First-principles data

Cu3C (R-3c) was studied in DFT-r2SCAN, where its N(E) within ~0.4 eV of EF equals 0.480 states/eV per atom.
Within DFT-HSE06, InB2 (P6/mmm) is found to have a N(E) within ~0.4 eV of EF of 0.177 states/eV per atom, a Hill shear modulus of 58.07 GPa, a Hill Young's modulus EH of 152.7 GPa, a single-crystal elastic constant C11 of 373.4 GPa, a single-crystal elastic constant C12 of 99.94 GPa and a single-crystal elastic constant C13 of 45.70 GPa.
ZrNbCN (Pmma) was studied in TPSS, where its N(E) within ~0.4 eV of EF equals 0.310 states/eV per atom.
SrPt3B (P4mm) was studied in DFT-HSE06, where its N(E) within ~0.4 eV of EF equals 0.289 states/eV per atom.
Within r²SCAN+D3(BJ)-ATM, tantalum(IV) telluride (P-6m2) is found to have a N(E) within ~0.4 eV of EF of 0.693 states/eV per atom.
Within revTPSS, Zr6CdIn (Pm-3) (1 + 1 superlattice) (remark: doubtful: the average over energy may be far from the value at the Fermi level itself, and can even change the other way) is found to have a N(E) within ~0.4 eV of EF of 0.986 states/eV per atom.
HfTiFe8Zn2 (P-4m2) (2 + 2 superlattice) was studied in DFT-r2SCAN (remark: doubtful), where its N(E) within ~0.4 eV of EF equals 0.711 states/eV per atom and its spin polarization near the Fermi level equals -30.86 %.
Within MS1, AlCo2 (Fd-3m) (remark: doubtful: the run may have ended in a false, metastable or unconverged electronic or spin state) is found to have a N(E) within ~0.4 eV of EF of 0.931 states/eV per atom, a spin polarization near the Fermi level of 2.00 % and a largest local spin magnetic moment μ_spin of 0.913 μ_B.
Within DFT-r2SCAN, Co2ZnSi (P4/mmm) is found to have a N(E) within ~0.4 eV of EF of 0.474 states/eV per atom.
Within DFT-r2SCAN, L12 Ni3Mn (Pm-3m) is found to have a N(E) within ~0.4 eV of EF of 0.644 states/eV per atom, a spin polarization near the Fermi level of -19.24 % and a largest local spin magnetic moment μ_spin of 3.559 μ_B. Experiment gives it an ordered moment of 3.2 μB (for Mn, ordered alloy).
Ta4Nb2Mo3W3 (R-3m) (1 + 1 superlattice) was studied in WC, where its N(E) within ~0.4 eV of EF equals 0.734 states/eV per atom.
Within vdW-DF2, TiRh2 (C2/m) is found to have a N(E) within ~0.4 eV of EF of 0.771 states/eV per atom.
AgCuAuI2Br2 (P-4) (2 + 2 superlattice) was studied in vdW-DF3-opt2, where its N(E) within ~0.4 eV of EF equals 0.813 states/eV per atom.
Pd2Ga3 (P-3m1) was studied in DFT-PBEsol, where its N(E) within ~0.4 eV of EF equals 0.272 states/eV per atom.
Within HSEsol+SOC, Ba2Mg4Au2ZnCd (P4mm) (1 + 1 superlattice) is found to have a N(E) within ~0.4 eV of EF of 0.556 states/eV per atom.
Within r²SCAN-L, Ti2Ni3CuGa2 (P3m1) is found to have a N(E) within ~0.4 eV of EF of 0.581 states/eV per atom.
Within TPSS, Zr3AlC (Pm-3m) (remark: doubtful: the average over energy may be far from the value at the Fermi level itself, and can even change the other way) is found to have a N(E) within ~0.4 eV of EF of 0.509 states/eV per atom.
LaIrPdSb2 (P4/nmm) was studied in mTASK, where its N(E) within ~0.4 eV of EF equals 0.362 states/eV per atom.
NbPt3 (I4/mmm) was studied in BLYP, where its N(E) within ~0.4 eV of EF equals 0.574 states/eV per atom.
Within DFT-HSE06, Sr2Cu2AlGaN2 (P21/m) (2 + 2 superlattice) is found to have a N(E) within ~0.4 eV of EF of 0.225 states/eV per atom.
ScIr3B2 (P6/mmm) was studied in DFT-PBEsol, where its N(E) within ~0.4 eV of EF equals 0.414 states/eV per atom.
rutile-type ruthenium oxide was studied in SCAN+rVV10, where its N(E) within ~0.4 eV of EF equals 0.577 states/eV per atom.
HfZrGe4 (Amm2) (1 + 1 superlattice) was studied in DFT-PBEsol, where its N(E) within ~0.4 eV of EF equals 0.289 states/eV per atom.
Within r²SCAN-L, HfZrNi2Au2Si4 (P-4m2) (2 + 2 superlattice) is found to have a N(E) within ~0.4 eV of EF of 0.369 states/eV per atom.
Within DFT-r2SCAN, Nb5V5Cr2 (Pmma) (2 + 2 superlattice) is found to have a N(E) within ~0.4 eV of EF of 1.162 states/eV per atom.
TaPd (P4/nmm) was studied in revTPSS, where its N(E) within ~0.4 eV of EF equals 0.600 states/eV per atom.
Within rMS-RPBEl, Hf2Ga (I4/mcm) is found to have a N(E) within ~0.4 eV of EF of 1.009 states/eV per atom.
Within DFT-r2SCAN, Nb2Ir3Ru3 (P-3m1) (2 + 2 superlattice) is found to have a N(E) within ~0.4 eV of EF of 0.928 states/eV per atom.
MgPt2In (P4/mmm) was studied in DFT (LDA), where its N(E) within ~0.4 eV of EF equals 0.321 states/eV per atom.
Within r²SCAN-L, HfAg (P4/nmm) is found to have a N(E) within ~0.4 eV of EF of 0.509 states/eV per atom.
PdPtNi2Ge2 (P4mm) (1 + 1 superlattice) was studied in DFT-r2SCAN, where its N(E) within ~0.4 eV of EF equals 0.225 states/eV per atom.
Within DFT-r2SCAN, Ti4GaCuZn6 (P2/m) (1 + 1 superlattice) is found to have a N(E) within ~0.4 eV of EF of 0.440 states/eV per atom, a spin polarization near the Fermi level of 3.35 % and a largest local spin magnetic moment μ_spin of 1.185 μ_B.